Calculations on the reaction SbCl3(g) → SbCl2* + Cl* (dissociative adsorption) at the two atoms of one dimer (bare Si and bare Si) on otherwise H-terminated Si(001)-(2×1) (2.36 nm² supercell) with r²SCAN+rVV10 yield a Sb-Si internuclear distance across the new bond in the optimized product structure of 2.62 angstrom and a Cl-Si internuclear distance across the new bond in the optimized product structure of 2.09 angstrom.

Calculations on the transition state for diffusion of C into the Al-terminated θ-CuAl2(001) surface (between the most favorable site in the first 2.15 Å below the surface and the most favorable one 2.15–4.3 Å down, 1.4 C atoms/nm²) with rev-vdW-DF2 yield a largest shift in a host atom's position of 0.56 angstrom and an energy cost of distorting the host lattice of 0.79 eV.

With a collision-limit estimate on CCSD(T)//PBE0-D3(BJ), we obtain for the gas-phase reaction NbO(OMe)3 → NbO(OMe)2 + OMe (remark: not checked against measurements) a maximum possible log10 k∞ at 200 °C, k∞ in s⁻¹ of -30.2, a maximum possible log10 k∞ at 300 °C, k∞ in s⁻¹ of -21.5 and a maximum possible log10 k∞ at 400 °C, k∞ in s⁻¹ of -15.4.

With HSE06 ΔSCF on r²SCAN geometries, we obtain for an O vacancy (V$_\text{O}$) in zircon-type HfSiO$_{4}$ (charge 0, atom: O with 1 Si at 1.65 Å and 2 Hf at 2.12 to 2.22 Å, 2.4 Å from the defect) (remark: such values missed their lab check) a ΔE$_{B}$(O 1s) relative to the perfect crystal of 0.21 eV.